Simulation summary

| compound | space group | system | method | remark | defect formation energy [eV] |
|---|---|---|---|---|---|
| monoclinic Al1 Ga2 In4 P7 | Cm | neutral V_Ga (site 1 of 2), 42-atom cell, from the pure elements | DFT (r2SCAN) | - | 4.99 |
| monoclinic Al3 Cu2 Hf1 Ni1 Sc2 | Cm | neutral Ni_Cu, 27-atom cell, from the pure elements | hybrid DFT (HSE06) | doubtful: it includes the strain energy of another functional's geometry | -0.72 |
| tetragonal Mo1 Ru1 Ti2 | P4/mmm | neutral V_Ru, 32-atom cell, from the pure elements | DFT (PBEsol) | - | 3.24 |
| triclinic C3 Hf2 Nb2 | P-1 | neutral Nb_i, 35-atom cell, from the pure elements | PET-OMAD-S (machine-learned potential) | - | 6.02 |
| TiPd12Sn3 | P4/mmm | neutral Pd vacancy (site 5 of 5), 32-atom cell, from the pure elements | DFT (PBEsol) | - | 1.28 |
| tetragonal Pd1 Sn3 Sr1 | I4mm | neutral V_Pd, 25-atom cell, from the pure elements | hybrid DFT (HSE06) | doubtful: it includes the strain energy of another functional's geometry | 1.97 |
| RbLiHgF6 | P312 | neutral Li interstitial, 27-atom cell, from the pure elements | optB88-vdW | doubtful: it includes the strain energy of another functional's geometry | -6.17 |
| orthorhombic Fe1 Ti3 | Cmcm | neutral V_Ti (14-fold site), 24-atom cell, Fe-rich | r²SCAN+rVV10 | doubtful: it includes the strain energy of another functional's geometry | 2.81 |